Hf3Ti2SiC6 (P31m) by PBE (remark: doubtful: it includes the strain energy of another functional's geometry) => E_f -0.44 eV per atom
HfSiC2 (R3m) by PBE => E_f -0.06 eV per atom
CdGe3S4 (R3m) by PBE => E_f -0.44 eV per atom
Mg2SnSiO6 (Cc) by PBEsol => E_f -2.43 eV per atom
Ti2SnGeO8 (P-1) by PBE (remark: doubtful: it includes the strain energy of another functional's geometry) => E_f -2.25 eV per atom
ThPb (R-3m) by MACE-MPA-0 (machine-learned potential) => E_f -0.20 eV per atom
Zr3TaSi2Ge2 (Fmmm) by PET-OMAD-S (machine-learned potential) => E_f -0.52 eV per atom
wakefieldite (YVO4) by LDA => E_f -3.33 eV per atom
Al2GaBAs4 (P-42m) by PBEsol => E_f -0.18 eV per atom
ordered Sb2Se2.5S0.5 (Cm) by PBE+D3(BJ) => E_f -0.28 eV per atom
GeBiSbTe4 (R3m), two-dimensional structure, layer count 1 by PET-OMat-S (machine-learned potential) (remark: doubtful: it includes the strain energy of another functional's geometry) => E_f -0.13 eV per atom
Rh3Co2Al5 (C2/m) by SevenNet-0 (machine-learned potential) => E_f -0.91 eV per atom
Hf6ZrC7 (R-3m) by r²SCAN+rVV10 (remark: doubtful: it includes the strain energy of another functional's geometry) => E_f -1.17 eV per atom
InGaAl2O6 (Cm) by PBEsol+D3(BJ) (remark: doubtful: it includes the strain energy of another functional's geometry) => E_f -2.37 eV per atom
Fe3Co2Ni3 (Pm) by PBE (remark: doubtful: it includes the strain energy of another functional's geometry) => E_f 0.02 eV per atom
ordered ThSe0.5S2.5 (Pm) by rVV10 => E_f -1.64 eV per atom
PtSeTe (P3m1) by PBE => E_f -0.38 eV per atom
Nb2Se3 (P21/m) by PET-MAD-S 1.6 (machine-learned potential) => E_f -1.00 eV per atom
NbWHfTiO8 (Pm) by r2SCAN => E_f -2.89 eV per atom
ordered Ga0.5Al0.5As (Pmc21) by PBE (remark: doubtful: it includes the strain energy of another functional's geometry) => E_f -0.41 eV per atom
ordered Ta1.5Nb0.5O5 (Pm) by MACE-MPA-0 (machine-learned potential) => E_f -2.96 eV per atom
Sb4Se3SI4 (Pm) by PBE+D3(BJ) => E_f -0.49 eV per atom
NaC (I41/acd) by PET-OMat-S (machine-learned potential) => E_f 0.15 eV per atom; vs expt.: formation enthalpy = 17.16 kJ/mol for Na2C2 (298 K)
NiIn2 (I4/mcm) by PET-OMat-S (machine-learned potential) => E_f -0.12 eV per atom